Computed values

At the r2SCAN + spin-orbit coupling level, C10H20O2Si [P-1] shows a valence spin splitting of 0.00 meV, a valence spin splitting coefficient α of 0.00 eV Å, a conduction spin splitting of 0.00 meV and a conduction spin splitting coefficient α of 0.00 eV Å. At the r2SCAN + spin-orbit coupling level, magnesium telluride [R3m] shows a valence spin splitting of 0.00 meV, a valence spin splitting coefficient α of 0.07 eV Å and a conduction spin splitting of 0.00 meV.